Q: What does r2SCAN give for HfNbCr4 (space group F-43m)?
A: The crystal density is 9.36 g cm⁻³, the energy relative to the most stable decomposition products is 102 meV/atom, the energy of cohesion is 4.35 eV atom⁻¹ and the total DOS at the Fermi energy is 0.54 per eV per atom.

Task: estimate the r2SCAN+rVV10 result for BaCdNa₂P₂ (space group Pmc2₁).
Answer: bulk elastic modulus 39 GPa

Task: estimate the PBE result for Cs₄P₂Zn (space group R-3m).
Answer: formation energy -0.39 eV atom⁻¹

Q: What does r2SCAN give for Ir₁₇Mo₂U (space group R-3m)?
A: The magnetization M is 0.00 μ_B/atom.

Q: What does r2SCAN+rVV10 give for RbPaSe3 (space group P63cm) (no spin)?
A: The formation energy is -1.54 eV atom⁻¹.

Q: What does r2SCAN give for AuCaSn (space group Pnma)?
A: The magnetization M is 0.00 μ_B/atom.

Task: estimate the r2SCAN result for Mg₂O₆TiZr (space group R3).
Answer: magnetization M 0.00 μ_B/atom

Q: What does r2SCAN give for CaCO3 (space group P3221)?
A: The calculated band-gap energy is 5.97 eV.

Q: What does r2SCAN+U give for Ac₂MnNiO₆ (space group P4/mmm)?
A: The crystal density is 9.07 g cm⁻³, the energy relative to the most stable decomposition products is 31 meV/atom and the total DOS at the Fermi energy is 0.08 per eV per atom.

Task: estimate the r2SCAN result for AlKO₄Si (space group R-3).
Answer: magnetization M 0.00 μ_B/atom

Task: estimate the a learned potential, in random cells that it relaxed and DFT didn't result for Cl₆Cs₂HgMn (space group Fm-3m) (pair: Hg Mn).
Answer: ordering energy from a machine-learned potential -6 meV/atom

Task: estimate the r2SCAN result for KVO2 (space group P41212).
Answer: magnetization M 0.50 μ_B/atom

Q: What does r2SCAN give for Gd₂H₃N (space group P-3m1)?
A: The crystal density is 8.42 g cm⁻³, the energy relative to the most stable decomposition products is -8 meV/atom, the energy of cohesion is 4.36 eV atom⁻¹ and the total DOS at the Fermi energy is 0.02 per eV per atom.

Q: What does HSEsol give for Cs₂Hg₆S₇ (space group P4₂nm)?
A: The calculated band-gap energy is 1.43 eV.
Experiment gives it a band gap of 1.61 eV.

Q: What does HSE06 give for zinc blende SeZn?
A: The formation energy is -0.88 eV atom⁻¹.
In the lab, it shows a formation enthalpy of -163 kJ/mol (298 K).

Task: estimate the r2SCAN result for Mo₂Ni₃Si (space group R-3m).
Answer: V/N 12.0 Å³/atom